Simulation summary

Calculations on the gas-phase ion-pair dissociation e⁻ + TaCl4 → TaCl3⁺ + Cl⁻ + e⁻ with CCSD(T)//ωB97X-D3(BJ) (remark: not checked against measurements) yield a thermochemical threshold energy at 0 K of 8.33 eV. With r2SCAN+rVV10, we obtain for NF3 on the bare molybdenum (110) surface (coverage 0.89 per nm², reacted: split into N (on Mo) and 3 × F (on Mo), 3 F-N bonds opened) (remark: this method missed its lab check; other products may be lower) a reactive adsorption energy from the gas (negative if exothermic) of -12.87 eV. Calculations on the gas-phase reaction Co(Me-amd)3 + H2O → Co(OH)(Me-amd)2 + HMe-amd (Me-amd: N,N'-dimethylacetamidinato) with transition-state theory on PBE0-D3(BJ) (remark: not checked against measurements; the saddle lies below the separated products; the products need a change of spin; the barrier from the reactants' complex may be much higher) yield a log10 of the rate per molecule in s⁻¹ under 100 Pa of the co-reactant (200 °C) of -3.3, a log10 of the rate per molecule in s⁻¹ under 100 Pa of the co-reactant (300 °C) of -2.3 and a log10 of the rate per molecule in s⁻¹ under 100 Pa of the co-reactant (400 °C) of -1.6. Calculations on an O atom (neighbours Ga at 1.84 Å (which has 3 O), Zn at 1.94 Å (4 O), Zn at 1.95 Å (4 O), Zn at 2.36 Å (5 O); 3.33 Å from the defect) at an O vacancy (charge 0; the missing O was bonded to 2 Ga and 3 Zn; nearest metals Zn at 1.7 Å, Ga at 1.7 Å, Ga at 2.3 Å, Zn at 2.4 Å and Zn at 2.5 Å) in InGaZnO4 in a low-density amorphous state at 5.53 g/cm³ (1 eV line broadening, absolute energy scale set by the measured peak of ZnO) with LAK with a full core hole on r2SCAN geometries (remark: such values missed their lab check; a learned potential made the glass) yield an onset of the O K-edge absorption (where the cross-section reaches 0.25 Mb) of 531.69 eV, a centroid of the O K-edge absorption (over 528 to 548 eV) of 538.83 eV, a peak energy of the O K-edge absorption (1st of 2 peaks) of 535.1 eV and a peak energy of the O K-edge absorption (2nd of 2 peaks) of 538.8 eV. Calculations on gaseous WI3 (name: tungsten triiodide) with r2SCAN-D4//ωB97X-D3(BJ) (remark: not checked against measurements; a ground state's spin is unsure) yield an adiabatic ionization energy of 7.47 eV. Calculations on the elementary step CH3C(O)O* + * → CH2C(O)O* + H* on Ir(211) with harmonic transition-state theory on rev-vdW-DF2 (remark: this method missed its lab check on barriers) yield a log10 of the forward rate constant in s⁻¹ (200 °C) of -1.7, a log10 of the forward rate constant in s⁻¹ (300 °C) of 0.6, a log10 of the forward rate constant in s⁻¹ (400 °C) of 2.3 and a log10 of the backward rate constant in s⁻¹ (300 °C, per site at unit coverages) of 3.5. With a mean-field microkinetic model on optB88-vdW//rev-vdW-DF2 (worse than guessing on published processes), we obtain for thermal ALD Ru on Ru(0001) (precursor Ru(C6H6)(CHD), reactant HCOOH) (doses: 10 Pa for 2 s then 100 Pa for 10 s, with 5 s purges, chd: 1,3-cyclohexadiene) (remark: this model missed its lab check; the model has no sink for the precursor's carbon, so any that stays limits growth; self-limited growth) a net Ru growth per cycle (400 °C) of 1.6 atoms/nm². With HSE06-D3//r2SCAN+rVV10, we obtain for Ta(NMe2)5 adsorbed on bare MgO(100) (0.71 intact molecules per nm²) (remark: not checked against measurements) an adsorption energy (negative if bound) of -1.38 eV. Calculations on a Ru_N center in tetragonal Ta4N3 (I4/mmm) (ordered alloy, lowest of the nonequivalent lattice sites) with RPBE on r2SCAN geometries (remark: not checked against measurements) yield a solution energy (against bulk Ru and N2) of 6.88 eV. Calculations on the reaction SiH3Me → SiH2Me* + H* (opening one of the surface's Si-Si bonds; SiH3Me = methylsilane) on Si(110) at 1 ML H coverage (one H on every top-layer Si) (A = 1.25 nm², P = 10 Pa) with transition-state theory on rev-vdW-DF2//r2SCAN+rVV10 (remark: this method missed its lab check on sticking probabilities; the product can fall back, so it assumes a further step that takes 1 s; with estimated vibrations) yield a log10 of the net rate per site in s⁻¹, ignoring competing reactions (150 °C) of -26.0, a log10 of the net rate per site in s⁻¹, ignoring competing reactions (250 °C) of -21.0, a log10 of the net rate per site in s⁻¹, ignoring competing reactions (350 °C) of -19.2 and a log10 of the net rate per site in s⁻¹, ignoring competing reactions (450 °C) of -18.2. Calculations on the aqueous cleavage of the Si-N bond of SiF3-N(SiH3)2 (a cluster model of silicon nitride) by HF2⁻ with NH4⁺ (3 further explicit waters, etchant at 1 mol/L, its parts already together, associative path) with ωB97M-V/SMD//B3LYP-D4 (remark: this method missed its lab check; in ωB97M-V/SMD it lies below a neighboring minimum, so is no barrier from that side) yield a Gibbs energy of the first transition state relative to the separated reactants (Si-F forms, 25 °C) of 28.1 kJ/mol. With B3LYP-D4/C-PCM, we obtain for the intermediate in the aqueous cleavage of the Si-O bond of Si(OCH3)2(CH=CH2)-OCH3 by acid hydrolysis with H3O⁺ (3 further explicit waters, etchant at 1 mol/L, associative path; at this point: adduct) a Si-O distance (bond to the leaving group) of 2.089 Å. Calculations on the etch step Cl2(g) → Cl (held as an anion, near the surface but with no covalent bond to it) + Cl (on the site's own Si and its neighbour Ge), with the surface's Si-Ge parted (the first reaction of Cl2 near the Si-Si back bond of (*Ge)(*GeCl)(*Si)SiCl) on (100)-(2×1) Si0.5Ge0.5 with one Cl on each dimer atom (1.22 nm² supercell) with transition-state theory on HSE06-D3(BJ)//r2SCAN+rVV10 with a ωB97M-V cluster correction (remark: r2SCAN+rVV10 missed its lab check on barriers; another bond may react more easily; one random arrangement of the alloy) yield a log10 of the rate of crossing the barrier in s⁻¹ (from the gas at 1 Torr, per free site, 25 °C) of -10.8, a log10 of the rate of crossing the barrier in s⁻¹ (from the gas at 1 Torr, per free site, 250 °C) of -5.1, a log10 of the rate of crossing the barrier in s⁻¹ (from the gas at 1 Torr, per free site, 600 °C) of -1.9, a log10 of the rate constant of crossing the barrier in s⁻¹ (from the adsorbed state, 25 °C) of -3.6 and a log10 of the rate constant of crossing the barrier in s⁻¹ (from the adsorbed state, 250 °C) of 3.0. Calculations on a nearest-neighbor v_Ga–Si_Ga pair in alpha-GaN (charge 0, spin 1, about C1 symmetry, nucleus: Ga with 4 N at 1.92 to 1.95 Å, 1.92 Å from the atom with the most spin) with DD-PBE0 on HSE06 geometries (remark: the ground state is unsure; the isotropic part lacks core polarization) yield an isotropic ⁶⁹Ga hyperfine coupling a of -49.1 MHz and an axial ⁶⁹Ga hyperfine coupling b (A∥ = a + 2b) of 0.42 MHz. Calculations on the interstitial-interstitial H–N complex in cubic Ta (Im-3m) (108-site cell, pair separation 2.57 Å, 2 common host neighbours, H with 4 and N with 6 Ta neighbours) with DFT-r2SCAN yield a change in the relaxation volume on pairing of 0.0 Å³, a largest displacement of a host atom of 0.37 Å, a Bader charge of H of -0.69 e, a shortest H-Ta distance of 1.91 Å, a Bader charge of N of -1.77 e and a shortest N-Ta distance of 2.02 Å. With DD-PBE0 on HSE06 geometries, we obtain for a nearest-neighbor v_O–v_O pair in wurtzite ZnO (charge +1, spin 1/2, about C1 symmetry, nucleus: Zn with 3 O at 1.94 to 1.95 Å, with the most spin) (remark: this charge is never the stable one; the isotropic part lacks core polarization) an isotropic ⁶⁷Zn hyperfine coupling a of 100 MHz and an axial ⁶⁷Zn hyperfine coupling b (A∥ = a + 2b) of 6.49 MHz.